Calculated properties

r2SCAN+D3(BJ) predicts that a (11-20)-oriented surface of HgCd2Se2Te [P3m1, trigonal] (d_slab = 8.8 Å) has an electron affinity (EA) of 4.16 eV.

HSE06 predicts that a (11-20)-oriented surface of LuFrSe2 [R-3m, rhombohedral] (d_slab = 4.1 Å) has an electron affinity (EA) of 2.07 eV.

TASK gives the (111) surface of Rb2ReI6 [Fm-3m] (19.4 Å film) (remark: not the ground state) an electron affinity (EA) of 3.67 eV.

PBEsol predicts that a nanosheet of MoW3S4Te4 has an electron affinity (EA) of 3.71 eV.

HSE06 predicts that a (110)-oriented surface of Ba2CdAsBi [Cmc2_1, orthorhombic] (d_slab = 18.3 Å) has an electron affinity (EA) of 2.03 eV.

mBEEF predicts that a (11-20)-oriented surface of AlCdSbSe [R3m, rhombohedral] (d_slab = 15.2 Å) has an electron affinity (EA) of 4.07 eV.

TASK predicts that a (100)-oriented surface of PdRb2Se2 [Immm, orthorhombic] (d_slab = 7.6 Å) has an electron affinity (EA) of 1.77 eV.

PBEsol gives a (100)-oriented surface of Zn2AgBO4 [I-42m, tetragonal] (d_slab = 7.1 Å) an electron affinity (EA) of 5.80 eV.

r2SCAN predicts that Te on the Se site (Te_{Se}) (site 2 of 3) in a sheet of Mo2SSe3 (substituted fraction x = 1/18) (remark: doubtful) has an electron affinity (EA) of 4.33 eV.

HSE06 predicts that a (010)-oriented surface of SnIn2TeO8 [Cmmm, orthorhombic] (d_slab = 7.0 Å) has an electron affinity (EA) of 5.67 eV.

PBEsol predicts that a (110)-oriented surface of β-barium hexafluorozirconate (d_slab = 12.6 Å) has an electron affinity (EA) of 2.08 eV.

PBEsol predicts that a (11-20)-oriented surface of SnGeSiO6 [P312, trigonal] (d_slab = 4.8 Å) has an electron affinity (EA) of 6.12 eV.

optPBE-vdW gives a (001)-oriented surface of RbMnO4 (rubidium permanganate) [Pnma, orthorhombic] (d_slab = 3.8 Å) an electron affinity (EA) of 5.12 eV.

MS1 predicts that a sheet of GaS [C2/m] (2 layers) has an electron affinity (EA) of 3.36 eV.

mTASK predicts that a nanosheet of Mo2SeS3 [Pm, monoclinic] (3 ML) (remark: doubtful) has an electron affinity (EA) of 4.88 eV.

PBEsol gives the (100) surface of Ba2TeH2 [I4/mmm] (13.0 Å film) an electron affinity (EA) of 1.81 eV.

PBEsol gives the (001) surface of Sr2SiO4 [Fddd] (16.1 Å film) an electron affinity (EA) of 2.28 eV.

r2SCAN+D3(BJ)-ATM predicts that a nanosheet of MoSTe [Pmmn, orthorhombic] (2 ML) has an electron affinity (EA) of 4.13 eV.

rev-vdW-DF2 predicts that a (11-20)-oriented surface of Si3CGe2 [P3m1, trigonal] (d_slab = 3.6 Å) has an electron affinity (EA) of 4.39 eV.

HSE12 predicts that a (010)-oriented surface of Zn2Mg2S3Te [Cm, monoclinic] (d_slab = 8.0 Å) has an electron affinity (EA) of 2.92 eV.

PBEsol predicts that the (010) surface of BeZn3SeTe3 [Cm] (10.3 Å film) has an electron affinity (EA) of 3.44 eV.

r2SCAN gives the (11-20) surface of La2FePdO6 [R-3] (8.5 Å film) (remark: not the ground state) an electron affinity (EA) of 4.95 eV.

HISS gives the (010) surface of Ga2SeTe2 [Cc] (14.0 Å film) an electron affinity (EA) of 4.13 eV.

BEEF-vdW gives the (11-20) surface of Ga2AlBAs4 [R3m] (7.7 Å film) an electron affinity (EA) of 4.32 eV.

r2SCAN predicts that a (010)-oriented surface of Cu2MgSiSe3Te [Cm, monoclinic] (d_slab = 8.2 Å) has an electron affinity (EA) of 3.65 eV.

r2SCAN gives the (010) surface of YNbN2O [Pmc21] (18.5 Å film) an electron affinity (EA) of 2.93 eV.

HSE06 gives a (100)-oriented surface of PbLi2GeSe4 [I-42m, tetragonal] (d_slab = 10.3 Å) an electron affinity (EA) of 4.09 eV.

HSE12 gives a (110)-oriented surface of BaZnO2 (barium zincate) [Pna2_1, orthorhombic] (d_slab = 9.6 Å) an electron affinity (EA) of 0.88 eV.

HSE06 gives the (001) surface of RhSbS [P213] (9.0 Å film) an electron affinity (EA) of 4.55 eV.

PBEsol predicts that the (010) surface of FrAsH [C2/m] (11.5 Å film) has an electron affinity (EA) of 1.94 eV.

PBEsol gives a (110)-oriented surface of Sc4Te4Se [C2/m, monoclinic] (d_slab = 3.8 Å) an electron affinity (EA) of 4.08 eV.

r2SCAN gives the (100) surface of RuPS [P21/c] (10.7 Å film) an electron affinity (EA) of 4.80 eV.